First-principles data

With DFT-r2SCAN, we obtain for La₈CoRh₅ intermetallic (#82) a V/N of 25.6 Å^3/atom.
With r2SCAN+rVV10, we obtain for K3Sc3USe8 (R-3m) a net spin moment of 0.13 Bohr magnetons per atom.